Computed values

orthorhombic La3Rh4Si4 (space group Immm); r²SCAN; absorptive part of the interband relative permittivity at 0.5 eV 61; absorptive part of the interband relative permittivity at 0.75 eV 53; absorptive part of the interband relative permittivity at 1 eV 47; absorptive part of the interband relative permittivity at 1.25 eV 26; absorptive part of the interband relative permittivity at 1.5 eV 20; absorptive part of the interband relative permittivity at 2 eV 12
rhombohedral Sr3MgIr8 (space group R3m); r²SCAN; absorptive part of the interband relative permittivity at 0.5 eV 67; absorptive part of the interband relative permittivity at 0.75 eV 57; absorptive part of the interband relative permittivity at 1 eV 53; absorptive part of the interband relative permittivity at 1.25 eV 53; absorptive part of the interband relative permittivity at 1.5 eV 60; absorptive part of the interband relative permittivity at 2 eV 31
Zr2Ga (space group I4/mcm); r²SCAN; absorptive part of the interband relative permittivity at 0.5 eV 61; absorptive part of the interband relative permittivity at 0.75 eV 44; absorptive part of the interband relative permittivity at 1 eV 27; absorptive part of the interband relative permittivity at 1.25 eV 21; absorptive part of the interband relative permittivity at 1.5 eV 16; absorptive part of the interband relative permittivity at 2 eV 16
monoclinic GaAlBi (space group P21/m); r²SCAN; absorptive part of the interband relative permittivity at 3 eV 16; absorptive part of the interband relative permittivity at 5 eV 4.7
SrRh4Si3 (space group P4/mmm); r²SCAN; absorptive part of the interband relative permittivity at 3 eV 11; absorptive part of the interband relative permittivity at 5 eV 7.6
trigonal HfNbN (space group P3m1); r²SCAN; absorptive part of the interband relative permittivity at 0.5 eV 27; absorptive part of the interband relative permittivity at 0.75 eV 49; absorptive part of the interband relative permittivity at 1 eV 40; absorptive part of the interband relative permittivity at 1.25 eV 30; absorptive part of the interband relative permittivity at 1.5 eV 25; absorptive part of the interband relative permittivity at 2 eV 22
trigonal ScAu2Zn2Ga (space group P-3m1); r²SCAN; absorptive part of the interband relative permittivity at 3 eV 11; absorptive part of the interband relative permittivity at 5 eV 6.7
monoclinic YGaAl (space group C2/m); r²SCAN; absorptive part of the interband relative permittivity at 0.5 eV 51; absorptive part of the interband relative permittivity at 0.75 eV 38; absorptive part of the interband relative permittivity at 1 eV 28; absorptive part of the interband relative permittivity at 1.25 eV 25; absorptive part of the interband relative permittivity at 1.5 eV 24; absorptive part of the interband relative permittivity at 2 eV 19
hexagonal Sc6MoAs2 (space group P-62m); r²SCAN; absorptive part of the interband relative permittivity at 3 eV 13; absorptive part of the interband relative permittivity at 5 eV 8.9
monoclinic PdBiSb (space group P21/m); r2SCAN+rVV10; absorptive part of the interband relative permittivity at 3 eV 12; absorptive part of the interband relative permittivity at 5 eV 7.1
tetragonal Ti5Ru4Ga (space group P4/mmm); r²SCAN; absorptive part of the interband relative permittivity at 0.5 eV 56; absorptive part of the interband relative permittivity at 0.75 eV 45; absorptive part of the interband relative permittivity at 1 eV 31; absorptive part of the interband relative permittivity at 1.25 eV 24; absorptive part of the interband relative permittivity at 1.5 eV 27; absorptive part of the interband relative permittivity at 2 eV 33
Sr3Y3ScS8 (space group R-3m); r²SCAN; absorptive part of the interband relative permittivity at 0.5 eV 6.1; absorptive part of the interband relative permittivity at 0.75 eV 2.2; absorptive part of the interband relative permittivity at 1 eV 1.2; absorptive part of the interband relative permittivity at 1.25 eV 0.77; absorptive part of the interband relative permittivity at 1.5 eV 0.29; absorptive part of the interband relative permittivity at 2 eV 0.48
rhombohedral YAu4GaAl2 (space group R-3m); r²SCAN; absorptive part of the interband relative permittivity at 0.5 eV 45; absorptive part of the interband relative permittivity at 0.75 eV 48; absorptive part of the interband relative permittivity at 1 eV 41; absorptive part of the interband relative permittivity at 1.25 eV 36; absorptive part of the interband relative permittivity at 1.5 eV 26; absorptive part of the interband relative permittivity at 2 eV 25
orthorhombic HfCu6Zn6 (space group Immm); r²SCAN; absorptive part of the interband relative permittivity at 3 eV 9.2; absorptive part of the interband relative permittivity at 5 eV 6.8
U2Al3C4 (space group P63/mmc); r²SCAN; absorptive part of the interband relative permittivity at 0.5 eV 7.3; absorptive part of the interband relative permittivity at 0.75 eV 12; absorptive part of the interband relative permittivity at 1 eV 13; absorptive part of the interband relative permittivity at 1.25 eV 24; absorptive part of the interband relative permittivity at 1.5 eV 8.8; absorptive part of the interband relative permittivity at 2 eV 10
Ti5In2Sb (space group I4/mmm); r²SCAN; absorptive part of the interband relative permittivity at 3 eV 12; absorptive part of the interband relative permittivity at 5 eV 13
monoclinic Rh2ZnAl8 (space group C2/m); r²SCAN; absorptive part of the interband relative permittivity at 0.5 eV 47; absorptive part of the interband relative permittivity at 0.75 eV 46; absorptive part of the interband relative permittivity at 1 eV 42; absorptive part of the interband relative permittivity at 1.25 eV 32; absorptive part of the interband relative permittivity at 1.5 eV 28; absorptive part of the interband relative permittivity at 2 eV 31
TiMnIr2 (space group Fm-3m); r²SCAN; absorptive part of the interband relative permittivity at 0.5 eV 42; absorptive part of the interband relative permittivity at 0.75 eV 44; absorptive part of the interband relative permittivity at 1 eV 40; absorptive part of the interband relative permittivity at 1.25 eV 36; absorptive part of the interband relative permittivity at 1.5 eV 25; absorptive part of the interband relative permittivity at 2 eV 36
Ag2AuIn (space group I-4m2); r²SCAN; absorptive part of the interband relative permittivity at 0.5 eV 35; absorptive part of the interband relative permittivity at 0.75 eV 37; absorptive part of the interband relative permittivity at 1 eV 11; absorptive part of the interband relative permittivity at 1.25 eV 5.5; absorptive part of the interband relative permittivity at 1.5 eV 6.6; absorptive part of the interband relative permittivity at 2 eV 11
tetragonal LaSc2Pd (space group P4/mmm); r²SCAN; absorptive part of the interband relative permittivity at 3 eV 8.2; absorptive part of the interband relative permittivity at 5 eV 9.2
rhombohedral Sc2AuAl3 (space group R-3m); r²SCAN; absorptive part of the interband relative permittivity at 0.5 eV 60; absorptive part of the interband relative permittivity at 0.75 eV 39; absorptive part of the interband relative permittivity at 1 eV 27; absorptive part of the interband relative permittivity at 1.25 eV 20; absorptive part of the interband relative permittivity at 1.5 eV 19; absorptive part of the interband relative permittivity at 2 eV 17
rhombohedral Mg3Sn4 (space group R-3m); r²SCAN; absorptive part of the interband relative permittivity at 3 eV 10; absorptive part of the interband relative permittivity at 5 eV 2.8
monoclinic PdAu2Bi2Sb2 (space group C2/m); r2SCAN+rVV10; absorptive part of the interband relative permittivity at 0.5 eV 76; absorptive part of the interband relative permittivity at 0.75 eV 55; absorptive part of the interband relative permittivity at 1 eV 53; absorptive part of the interband relative permittivity at 1.25 eV 39; absorptive part of the interband relative permittivity at 1.5 eV 31; absorptive part of the interband relative permittivity at 2 eV 23
YMnGe (space group Pnma); r²SCAN; absorptive part of the interband relative permittivity at 3 eV 12; absorptive part of the interband relative permittivity at 5 eV 9.2